Computed values

Compound  Space group  Case  Functional  Remark  Result
Ti2AlN  P63/mmc  +2% uniaxial strain along [1-100], other dimensions held  PBEsol  -  electronic density of states near the Fermi level (within about 0.2 eV) 0.475 states/eV per atom; total energy per atom referenced to zero strain 5.075 meV atom⁻¹; uniaxial stress (+ tensile, − compressive) 6.217 GPa
tetragonal Ge2NbO8Y  I-4m2, No. 119  -  LDA  -  atomic volume 11.8 Å³ per atom
rhombohedral LaLiO2  R-3m, No. 166  -  PBEsol  -  calculated VBM–CBM gap 3.11 eV
monoclinic GePb  Cm, No. 8  -  PBEsol  -  electronic density of states near the Fermi level (within about 0.2 eV) 0.317 states/eV per atom
monoclinic Ag2Cu3Ni  P2/m, No. 10  -  PBEsol  -  Debye temperature ΘD from the average sound velocity 309.9 K
trigonal AlCs2F6Li  P-3m1, No. 164  with the lattice vectors of Cs2LiRhF6  r²SCAN  -  mean nearest-neighbour (NN) spacing 2.106 Å; mean distance between the aluminum site and the 6 closest atoms 1.820 Å
trigonal Ca2MgS3  P-3m1, No. 164  -  PBEsol  -  lowest ω_opt(Γ) (< 0 if imaginary) 128.2 cm^-1; mean high-frequency relative permittivity 5.373; long-wavelength index of refraction (isotropic average) 2.318; optical birefringence (extraordinary minus ordinary) 0.002
monoclinic IrP2RhS2  P21, No. 4  -  r²SCAN  -  atomic volume 15.2 Å³ per atom
Y2ZnIn  P4/mmm  -2.4% uniaxial strain along [001]  MS0  -  atomic volume 24.3 Å³ per atom
Cs4H4TeSSe2  Cm  -  HSE12s  -  calculated VBM–CBM gap 3.57 eV
CaAu2AgZn2  P-3m1  -  rSCAN  -  electronic density of states near the Fermi level (within about 0.2 eV) 0.322 states/eV per atom
orthorhombic CsTe3V  C2221, No. 20  -  r2SCAN+SOC  doubtful: it includes the strain energy of another functional's geometry  ΔEf -0.69 eV per atom
trigonal CuSe2Zr  P-3m1, No. 164  with the lattice vectors of LiZrSe2  HSE06  -  calculated VBM–CBM gap 0.00 eV
WRu3Cu2  P4/mmm  on the lattice of WPt3Cu2  HSE06  -  electronic density of states near the Fermi level (within about 0.2 eV) 1.137 states/eV per atom
KInO2  P63/mmc  -1% biaxial strain in the (11-20) plane  r²SCAN  -  total energy per atom referenced to zero strain 1.765 meV atom⁻¹; avg. in-plane stress (+ = tension) -1.979 GPa
orthorhombic As2BaGe2Rh4Sr  Amm2, No. 38  -  r²SCAN  -  ΔEf -0.87 eV per atom